Simulation summary

PBEsol ΔSCF on r2SCAN+rVV10 geometries gives a surface Ir atom (bonded to 9 Ir, and to C and Ir of the adsorbate; 0.2 Å above the adsorbate-free surface's top heavy atom) beside intact adsorbed (1,5-cyclooctadiene)(ethylcyclopentadienyl)iridium on bare Ir(111) (coverage 0.63 per nm²) (remark: its lab check passed, but had no case like this; partly dissociated, with a bond stretched by over 18%) an Ir 4f7/2 binding energy (referenced to the Fermi level, calibrated to one measured line) of 60.51 eV and a XPS chemical shift of Ir 4f7/2 from the substrate component of -0.30 eV.